{"compound": "BaNi₂Si", "space_group": "R3̄m", "system": "(101̄0) face, 11.6 Å thick", "method": "LDA", "remark": "doubtful: it includes the strain energy of another functional's geometry", "surface energy [J/m2]": 1.75}
{"compound": "Co3Ag2Al", "space_group": "C2/m", "system": "(100) surface, 8.1 Å film", "method": "PBEsol", "surface energy [J/m2]": 1.84}
{"compound": "Au₄Ag₄Sn", "space_group": "I4/mmm", "system": "(110) face, 6.3 Å thick", "method": "HSE12s", "remark": "doubtful: it includes the strain energy of another functional's geometry", "surface energy [J/m2]": 0.95}
{"compound": "Y₂Fe₃Al", "space_group": "P6₃/mmc", "system": "(101̄0) face, 13.4 Å thick", "method": "vdW-DF2", "remark": "doubtful: it includes the strain energy of another functional's geometry", "surface energy [J/m2]": 1.17}
{"compound": "V₄Pt₅Au", "space_group": "P4/mmm", "system": "(110) face, 5.7 Å thick", "method": "PET-OMAD-S (machine-learned potential)", "surface energy [J/m2]": 2.57}
{"compound": "CaZnGa₃", "space_group": "I4̄m2", "system": "(100) face, 4.2 Å thick", "method": "PET-OMAD-S (machine-learned potential)", "surface energy [J/m2]": 0.86}
{"compound": "Ti₄InSbN₂", "space_group": "P6̄m2", "system": "(112̄0) face, 7.9 Å thick", "method": "HSE06", "remark": "doubtful: it includes the strain energy of another functional's geometry", "surface energy [J/m2]": 1.51}
{"compound": "InGa₂B₂Sb₅", "space_group": "R3m", "system": "(112̄0) face, 6.1 Å thick", "method": "MACE-MPA-0 (machine-learned potential)", "surface energy [J/m2]": 0.20}
{"compound": "LaZrCu", "space_group": "Cmcm", "system": "(001) face, 9.9 Å thick", "method": "PBEsol", "surface energy [J/m2]": 1.27}
{"compound": "Sc₂HfIn₃", "space_group": "P4/mmm", "system": "(101) face, 9.2 Å thick", "method": "PET-OMAD-S (machine-learned potential)", "surface energy [J/m2]": 1.42}
{"compound": "V₂ZnN", "space_group": "P6₃/mmc", "system": "(101̄0) face, 12.4 Å thick", "method": "PBEsol", "surface energy [J/m2]": 2.71}
{"compound": "CrCoP", "space_group": "Pnma", "system": "(010) surface, 7.0 Å film", "method": "PBEsol", "surface energy [J/m2]": 2.68}
{"compound": "ScRhAu₂", "space_group": "I4̄m2", "system": "(100) face, 6.1 Å thick", "method": "r2SCAN", "surface energy [J/m2]": 1.68}
{"compound": "NbPtCu", "space_group": "P6̄m2", "system": "(112̄0) face, 10.8 Å thick", "method": "r²SCAN+SOC", "remark": "doubtful: it includes the strain energy of another functional's geometry", "surface energy [J/m2]": 2.40}
{"compound": "RbAlO₂", "space_group": "I4̄2d", "system": "(110) face, 4.0 Å thick", "method": "PBEsol", "surface energy [J/m2]": 1.14}
{"compound": "Mg₂LaPt", "space_group": "Cmcm", "system": "(010) face, 15.5 Å thick", "method": "r2SCAN", "surface energy [J/m2]": 0.91}
{"compound": "Sr₂MnO₃Cl", "space_group": "P4/nmm", "system": "(100) face, 7.7 Å thick", "method": "r2SCAN", "surface energy [J/m2]": 0.82}
{"compound": "Pt₃Cu₂In", "space_group": "Cmmm", "system": "(010) face, 12.1 Å thick", "method": "r²SCAN+SOC", "remark": "doubtful: it includes the strain energy of another functional's geometry", "surface energy [J/m2]": 1.51}
{"compound": "WAu", "space_group": "Pm3̄m", "system": "(110) face, 18.1 Å thick", "method": "EAM (force field)", "surface energy [J/m2]": 1.14}
{"compound": "Pt₄Pd₄Zn", "space_group": "I4/mmm", "system": "(110) face, 11.6 Å thick", "method": "LDA", "remark": "doubtful: it includes the strain energy of another functional's geometry", "surface energy [J/m2]": 2.27}
{"compound": "Ta₄W₂Mo₃", "space_group": "P3̄m1", "system": "(101̄0) face, 15.6 Å thick", "method": "HSE06", "remark": "doubtful: it includes the strain energy of another functional's geometry", "surface energy [J/m2]": 3.51}
{"compound": "SrPtAl₂Si", "space_group": "I4mm", "system": "(100) face, 10.5 Å thick", "method": "SCAN+rVV10", "remark": "doubtful: it includes the strain energy of another functional's geometry", "surface energy [J/m2]": 1.39}
{"compound": "MgScNiCu", "space_group": "F4̄3m", "system": "(110) face, 4.4 Å thick", "method": "r²SCAN+rVV10", "surface energy [J/m2]": 1.45}
{"compound": "ZrTiSiGe", "space_group": "Pm", "system": "(010) face, 12.9 Å thick", "method": "HSE06", "remark": "doubtful: it includes the strain energy of another functional's geometry", "surface energy [J/m2]": 1.73}